- one NH3 molecule on free-standing graphene with a 10-atom vacancy cluster (two fused rings) edged by 8 C-H groups (one H per rim carbon), transition-state structure for through-plane transport: r2SCAN+rVV10 minimum H(molecule)–C(membrane) separation 2.51 Å, longest N-H bond length in the molecule 1.015 Å, average in-plane displacement of the opening's nearest atoms away from the guest 0.11 Å, maximum displacement magnitude u_max among sheet atoms 1.12 Å, deformation energy E_def of the sheet 0.18 eV, magnetic moment from the integrated net spin density 0.00 μ_B
- polar orthorhombic (Pca2_1) HfO2, Y on 12.5% of cation sites, Si on 6.25% of cation sites, compensating O vacancies on 3.12% of O sites, at zero stress, single quasirandom Hf26Y4Si2O62 supercell without domain walls, tensor axes: 1 long axis, 3 along P (P = 0 in fluorite): GGA-PBEsol (remark: not checked against measurements; the polar phase is strongly distorted) elastic stiffness C11 236 GPa, elastic stiffness C22 334 GPa, elastic stiffness C33 319 GPa, elastic stiffness C23 98 GPa, elastic stiffness C13 68 GPa, elastic stiffness C12 85 GPa
- reaction 5/2 [Al(N(CH3)2)3]2(g) + TaBr5(g) → Ta(s) + 5 Al(N(CH3)2)2Br(g) + 5 CH3NCH2(g) + 5/2 H2(g): r2SCAN+rVV10//rev-vdW-DF2 (remark: this method missed its lab check, putting depositions too far uphill) ΔE_rxn (electronic) 11.46 eV, free energy change of the reaction at 200 °C, 1 bar of each gas 2.97 eV, free energy change of the reaction at 300 °C, 1 bar of each gas 1.43 eV, free energy change of the reaction at 400 °C, 1 bar of each gas -0.13 eV
- In,Ta co-doped antipolar orthorhombic Pbca Hf0.5Zr0.5O2 with 12.5% In and 12.5% Ta on the cation sites, zero external stress, random alloy modelled by one Hf12Zr12In4Ta4O64 SQS: HSE06 on r2SCAN+rVV10 geometries (remark: not checked against measurements) calculated bandgap (counting any defect levels) 5.19 eV
- the aqueous cleavage of the Si-O bond of Si(OH)3-OAl(OH)2(H2O) (a cluster model of a silicate of Al) by HF2⁻, 3 further explicit waters, etchant at 1 mol/L, associative path: PBE0-D3(BJ)/SMD//B3LYP-D4 (remark: this method missed its lab check; includes the metal's uptake of water; the metal may hold too few waters; forms with a further bridge, which can be much lower, were left out) relative Gibbs energy of the pre-reactive complex (25 °C, separated reactants as zero) -25.5 kJ mol⁻¹, first transition-state free energy with respect to infinitely separated reactants (silicon–fluorine bond formation and hydrogen transfer, 25 °C) 31.7 kJ mol⁻¹, Gibbs free energy at 25 °C of adduct intermediate Int1 referenced to the infinitely separated reactants 20.5 kJ mol⁻¹, ΔG(TS2, 3 H transfers) vs. separated reactants at 25 °C 27.7 kJ mol⁻¹, ΔG of the second intermediate vs. separated reactants (adduct, 25 °C) 1.7 kJ mol⁻¹, free energy of the third transition state (Si-O bond breaking) with respect to the isolated reactants at 25 °C 15.1 kJ mol⁻¹
- In-Ga-Zn oxide (amorphous, 1:1:2 metal atomic ratio), Ga atom (bonded to 5 O; 3.99 Å from the defect) at an O vacancy (charge 0; the missing O was bonded to 1 Ga and 2 Zn; nearest metals Ga at 1.5 Å, Zn at 1.6 Å, Zn at 2.0 Å, Zn at 3.5 Å and Zn at 3.6 Å): LAK on r2SCAN geometries (remark: such values missed their lab check; a learned potential made the glass) ⁷¹Ga quadrupolar coupling constant C_Q -21.3 MHz
- gaseous Ir(O2CH)2, name: bis(formato)iridium: B2GP-PLYP-D3(BJ)//ωB97X-D3(BJ) (remark: not checked against measurements; a ground state's spin is unsure; an electronic state is unsure) vertical detachment energy of the anion 1.84 eV
- InGaZnO4 in the amorphous state, O atom (bonded to 3 In and 1 Zn; 2.42 Å from the defect) at an O vacancy (charge +2; the missing O was bonded to 2 In, 1 Ga and 1 Zn; nearest metals In at 2.3 Å, Zn at 2.4 Å, In at 2.5 Å, Ga at 2.8 Å and Zn at 3.3 Å): r2SCAN meta-GGA (remark: such values missed their lab check; a learned potential made the glass) C_Q (e²qQ/h) of ¹⁷O 2.45 MHz, electric field gradient asymmetry parameter 0.25
- an isolated pair of neutral Sr and Ta atoms, lowest electronic state found, relative to the separate atoms: scalar-relativistic MP2 (remark: not checked against measurements; lacks spin-orbit coupling, which matters here) interaction energy at a separation of 1.1 Å 142.9 eV, interaction energy at a separation of 1.2 Å 93.08 eV, interaction energy at a separation of 1.3 Å 61.03 eV, interaction energy at a separation of 1.4 Å 40.30 eV, interaction energy at a separation of 1.5 Å 26.41 eV, interaction energy at a separation of 1.6 Å 17.25 eV
- In-Ga-Zn oxide (amorphous, 5:1:3 metal atomic ratio), In atom (bonded to 6 O at 2.07 to 2.32 Å), defect-free, melt-quenched sample 1: HSE06 on r2SCAN geometries (remark: such values missed their lab check, which had only other elements; a learned potential made the glass; the sign means little, as η is near 1) ¹¹⁵In quadrupolar coupling constant C_Q -234 MHz
- monoclinic HfO2 [P21/c], Si on Hf's site next to interstitial O, charge +1, spin 1/2, about C1 symmetry, nucleus: Si with 6 O at 1.72 to 1.88 Å, part of the defect, 1.83 Å from the atom with the most spin: DD-PBE0 on HSE06 geometries net spin within the atom's Voronoi cell -0.007 electrons
- zinc blende AlN doped with 25% B on the cation sites, zero external stress, random alloy modelled by one Al36B12N48 SQS: DFT-LDA (remark: not checked against measurements) energy above the wurtzite phase 4.6 meV per formula unit
- In-Ga-Zn oxide (amorphous, 5:1:6 metal atomic ratio), O atom (bonded to 2 In and 2 Zn; 3.76 Å from the defect) at an O vacancy holding two H (charge +2; as one H on metal and a hydroxyl; the missing O was bonded to 1 In and 3 Zn; nearest metals Zn at 1.8 Å, In at 2.0 Å, Zn at 2.4 Å, Zn at 2.4 Å and In at 3.6 Å): LAK on r2SCAN geometries (remark: such values missed their lab check; a learned potential made the glass; includes a lasting rearrangement of the glass) C_Q (e²qQ/h) of ¹⁷O -2.56 MHz
- Si3≡C• dangling bond near the Al2O3/4H-SiC(0001) interface, 1.0 Å into the 4H-SiC from interface 2, the C face, (000-1), of 4H-SiC against Al2O3, total charge 0, reaction: C-H → bare C + H in a nearby bond: RPBE + transition-state theory with a kT/h prefactor (remark: one path at one site in one model; the same calculation in HSE06 missed its lab check) log₁₀ of the forward reaction rate (s⁻¹) including zero-point energy at 125 °C -22.0, log₁₀ of the forward reaction rate (s⁻¹) including zero-point energy at 400 °C -7.5
- GeCl4 + SiH2Cl2 → GeCl3SiHCl2 + HCl silylation transition state in the gas phase, via the spin-singlet route: ωB97X-D3(BJ) length of the developing hydrogen–chlorine bond 1.68 Å, Mayer bond order of the forming H-Cl bond 0.33
- amorphous Si3N4 with 4.3 NH2 and 4.3 NH per nm², reaction N-H* + Ru(tmm)(CO)3 → N-Ru(CO)3(tmm·H)* (Ru(tmm)(CO)3 = tricarbonyl(trimethylenemethane)ruthenium) at a full inhibitor layer of HCOOH (bound by HCOOH + NH2* → CHO2* + NH3; 4.3 per nm²), 1.16 nm² cell: optB88-vdW//r2SCAN+rVV10 (remark: not checked against measurements; its edge-sharing tetrahedra may be unusually reactive; one patch of a glass that a learned potential made; the slab has a lower form) reaction energy to the adsorbed products, relative to the separated reactants -0.37 eV
- gaseous SnCl2(OMe)⁺, cation of: dichloro(methoxo)tin: ωB97M-V//ωB97X-D3(BJ) spin multiplicity of the ground state 1
- amorphous In-Zn-O with In:Zn = 5:1, Zn atom (bonded to 4 O at 1.93 to 2.07 Å), defect-free, melt-quenched sample 2: HSE06 on r2SCAN geometries (remark: such values missed their lab check; a learned potential made the glass; the sign means little, as η is near 1) QCC C_Q for Zn-67 19.6 MHz
- the Σ19 (532)[-111] symmetric tilt grain boundary in CsCl-type NiAl: LAK + Landauer transport (remark: the same calculation in r2SCAN missed its lab check on pure metals' clean boundaries; may depend on the cell's size) Sharvin-corrected specific resistance 0.551 fΩ m², electron reflection coefficient R (mean) 36.6 %, specific Landauer conductance (per unit area) 0.6630 ×10¹⁵ S/m²
- In-Ga-Zn oxide (amorphous, 2:1:3 metal atomic ratio), Zn atom (bonded to 5 O; 3.72 Å from the defect) at an O vacancy holding one H (charge +1; as H on metal; the missing O was bonded to 2 In and 2 Zn; nearest metals In at 1.9 Å, Zn at 1.9 Å, In at 2.4 Å, Zn at 2.4 Å and Zn at 3.7 Å): r2SCAN meta-GGA (remark: such values missed their lab check; a learned potential made the glass) QCC C_Q for Zn-67 15.6 MHz, electric field gradient asymmetry parameter 0.45
- rock-salt MgO, N replacing O (N_O): r2SCAN meta-GGA (remark: the spin is unsure) unpaired-electron count n_unp at a net charge of +2 3, unpaired-electron count n_unp at a net charge of +1 2, unpaired-electron count n_unp at a net charge of 0 1, unpaired-electron count n_unp at a net charge of -1 0.0, m_loc(N), q = +2, PAW-sphere projection 1.22 μ_B, m_loc(N), q = +1, PAW-sphere projection 0.99 μ_B
- TaI5(ads) → TaI4(ads) + I(ads) on Si-terminated TaSi2(10-12): optB88-vdW//rev-vdW-DF2 (remark: the same calculation in rev-vdW-DF2 missed its lab check; the saddle has no imaginary mode on a rigid slab; the saddle is mainly another motion than the bond's breaking; further bonds break past the saddle) intrinsic activation energy of the surface step, from the adsorbed reactant 0.12 eV, ETS relative to the gas-phase reactant -2.49 eV
- 3-atom copper cluster adsorbed on the (2×1)-reconstructed Si(100) surface passivated by one OH and one H per dimer, with all OH aligned on one side of the row, best structure from the search, no reaction with the substrate: r2SCAN+rVV10 (remark: this method missed its lab check; an atom lies within the surface; rests on an intact structure that is metastable against reacting with the surface; the flat form isn't level) E/atom above the bulk metal 1.44 eV, binding energy per atom relative to free atoms (positive = bound) 2.69 eV
- gaseous MnO3, name: manganese trioxide: ωB97X-D3(BJ) distance from central Mn to ligand O 1.554 Å, O–Mn–O valence angle 120 °